Computed values

reaction Ru(CH2CHCHCH2)(PhEt)* → Ru(CH2CHCHCH2)* + PhEt* on Ru(0001) precovered with 7.5 H per nm², 1.59 nm² cell, PhEt: ethylbenzene / rev-vdW-DF2 (remark: this method missed its lab check on clean surfaces' barriers; the barrier may be far too high, as the path may not begin at the reactant's lowest pose) / activation barrier relative to the adsorbed reactant: 0.40 eV / saddle-point energy with respect to the gaseous reactant: -2.74 eV / transition-state destabilization relative to the clean surface, both energies referenced to the gas (positive = less stable): 0.53 eV
(CH$_3$)$_3$CNH$_2$* dissociation to (CH$_3$)$_3$CNH* + H* on the TiN(100) surface exposing both N and Ti / r2SCAN+rVV10//rev-vdW-DF2 (remark: the same calculation in rev-vdW-DF2 missed its lab check) / activation barrier relative to the adsorbed reactant: 1.03 eV / saddle-point energy with respect to the gaseous reactant: -0.17 eV
CCHCHCC* → CHCC* + CHC* on Mo(111) / rev-vdW-DF2 (remark: this method missed its lab check; a much lower path may exist) / activation barrier relative to the adsorbed reactant: 1.19 eV
reaction Ir(EtCp)(cod)* → Ir(cyclo[C(CHCH3)CHCHCHCH])(cod)* + H* on Ir(211), cod: 1,5-cyclooctadiene / optB88-vdW//rev-vdW-DF2 (remark: the same calculation in rev-vdW-DF2 missed its lab check) / activation barrier relative to the adsorbed reactant: 0.81 eV / saddle-point energy with respect to the gaseous reactant: -3.35 eV
SiI$_3$CH$_3$* → SiI$_2$CH$_3$* + I* on the Si-terminated tetragonal MoSi$_2$(112) surface / r2SCAN+rVV10//rev-vdW-DF2 (remark: the same calculation in rev-vdW-DF2 missed its lab check) / activation barrier relative to the adsorbed reactant: 0.47 eV / saddle-point energy with respect to the gaseous reactant: -0.32 eV
decomposition of surface-bound SiFI3 to SiFI2* and I* on Ru/Si-terminated CsCl-type RuSi (110) / rev-vdW-DF2 (remark: this method missed its lab check; the saddle is mainly another motion than the bond's breaking) / activation barrier relative to the adsorbed reactant: 0.04 eV / saddle-point energy with respect to the gaseous reactant: -1.08 eV
the reaction cyclo[CH2CH2CH2CH2CH2CH2CHCH]* → cyclo[CH2CH2CH2CHCH2CH2CHCH]* + H* on Cu(111) / optB88-vdW//rev-vdW-DF2 (remark: the same calculation in rev-vdW-DF2 missed its lab check) / activation barrier relative to the adsorbed reactant: 1.62 eV / saddle-point energy with respect to the gaseous reactant: 0.72 eV
reaction SiH* → H* + Si* on Si-terminated MnP-type RhSi(011) (axes b < a < c) / optB88-vdW//rev-vdW-DF2 (remark: the same calculation in rev-vdW-DF2 missed its lab check) / activation barrier relative to the adsorbed reactant: 0.38 eV
AlH(CH$_3$)$_2$* dissociation to Al(CH$_3$)$_2$* + H* on the RhAl(110) surface exposing both Al and Rh / RPBE//rev-vdW-DF2 (remark: a bond is so stretched that an adsorbate may be little more than its pieces; the top lies below the separated reactants or products) / activation barrier relative to the adsorbed reactant: 0.04 eV
the reaction Ta(HN(CH3)2)(N(CH3)2)4N* → Ta(N(CH3)2)4N* + HN(CH3)2* on N-terminated ε-TaN(10-11) / r2SCAN+rVV10//rev-vdW-DF2 (remark: the same calculation in rev-vdW-DF2 missed its lab check) / activation barrier relative to the adsorbed reactant: 0.15 eV
surface decomposition of SiHCH3* to SiCH3* + H* on the Si termination of NiSi2(111) / optB88-vdW//rev-vdW-DF2 (remark: the same calculation in rev-vdW-DF2 missed its lab check) / activation barrier relative to the adsorbed reactant: 0.43 eV
the reaction CH3NH* → CH2NH* + H* on Si/Ti-terminated C54-TiSi2(131) (axes a < b < c) / r2SCAN+rVV10//rev-vdW-DF2 (remark: the same calculation in rev-vdW-DF2 missed its lab check; the barrier may be too low, as DFT didn't follow the whole path) / activation barrier relative to the adsorbed reactant: 1.14 eV
CH$_2$C(OH)CHCO(ads) → CH$_2$C(O)CHCO(ads) + H(ads) on the Rh(111) surface / optB88-vdW//rev-vdW-DF2 (remark: the same calculation in rev-vdW-DF2 missed its lab check) / activation barrier relative to the adsorbed reactant: 0.61 eV / saddle-point energy with respect to the gaseous reactant: -2.32 eV
dissociation of Mo(NH$_2$)Br$_4$* into MoBr$_4$* and NH$_2$* on Mo/N-terminated β-Mo$_2$N(001) / optB88-vdW//rev-vdW-DF2 (remark: the same calculation in rev-vdW-DF2 missed its lab check) / activation barrier relative to the adsorbed reactant: 0.80 eV
reaction CH$_3$F(a) → CH$_3$(a) + F(a) on Al-terminated γ-TiAl(110) / r2SCAN+rVV10//rev-vdW-DF2 (remark: the same calculation in rev-vdW-DF2 missed its lab check; the energy of spin polarization is rev-vdW-DF2's; the program warned about an electronic state; the slab's lower magnetic state isn't used) / activation barrier relative to the adsorbed reactant: 0.68 eV / saddle-point energy with respect to the gaseous reactant: 0.35 eV
surface decomposition of Si$_2$Cl$_6$* to SiCl$_2$SiCl$_3$* + Cl* on the Si termination of TaSi$_2$(10-12) / r2SCAN+rVV10//rev-vdW-DF2 (remark: the same calculation in rev-vdW-DF2 missed its lab check) / activation barrier relative to the adsorbed reactant: 0.42 eV / saddle-point energy with respect to the gaseous reactant: -0.12 eV
surface decomposition of AlH$_3$* to AlH$_2$* + H* on the Al termination of Al$_3$Ta(110) / RPBE//rev-vdW-DF2 (remark: the top lies below the separated reactants or products) / activation barrier relative to the adsorbed reactant: 0.55 eV / saddle-point energy with respect to the gaseous reactant: -1.23 eV
surface decomposition of AlClI$_3$* to AlClI$_2$* + I* on the Al termination of Al$_3$Ti(110) / r2SCAN+rVV10//rev-vdW-DF2 (remark: the same calculation in rev-vdW-DF2 missed its lab check; a bond is so stretched that an adsorbate may be little more than its pieces; further bonds break past the saddle) / activation barrier relative to the adsorbed reactant: 0.02 eV
reaction CpH* → (Cp)* + H* on Al/Ni-terminated NiAl(110) precovered with 6.4 Al(CH3) per nm², periodic surface cell of 0.94 square nanometres / RPBE//rev-vdW-DF2 (remark: the layer rearranges into a higher form than its reference, and a lower one may exist; the reactant is unbound in this method, so this means little) / activation barrier relative to the adsorbed reactant: 4.09 eV
reaction Ti(cyclo[CCHCHCHCH])Cl3* → TiCl3* + cyclo[CCHCHCHCH]* on Si-terminated TiSi(210) (axes b < c < a) / optB88-vdW//rev-vdW-DF2 (remark: the same calculation in rev-vdW-DF2 missed its lab check; a bond is so stretched that an adsorbate may be little more than its pieces) / activation barrier relative to the adsorbed reactant: 0.15 eV